First-principles data

H-terminated Si(110) surface, one H atop each top Si atom, after Cl substitution of 2.4 H nm⁻², surface area of 1.25 nm² per cell | HSE06//r2SCAN+rVV10 (remark: r2SCAN+rVV10 missed its lab check on level shifts) | highest occupied level of the slab's upper half (relative to vacuum) -5.55 eV | lowest unoccupied level of the slab's upper half (relative to vacuum) -3.91 eV
single gas-phase pair of neutral Cl and Cd atoms, b = 0 trajectory on the lowest electronic state found, as a function of relative translational energy | scalar-relativistic MP2 (remark: not checked against measurements) | distance of closest approach (at 1 eV) 1.838 Å | distance of closest approach (at 3 eV) 1.741 Å | distance of closest approach (at 10 eV) 1.558 Å | distance of closest approach (at 30 eV) 1.326 Å | distance of closest approach (at 100 eV) 1.041 Å | distance of closest approach (at 300 eV) 0.807 Å